compound  space group  theory  result
zircon-type TaBO₄  -  r²SCAN+rVV10  frequency of the softest optical mode at the Brillouin-zone center 155 1/cm; wavenumber of the highest vibrational mode at the Brillouin zone center with TO–LO splitting 1172 1/cm
BaHo₂NiO₅  Immm, #71  r²SCAN+U  frequency of the softest optical mode at the Brillouin-zone center 51 1/cm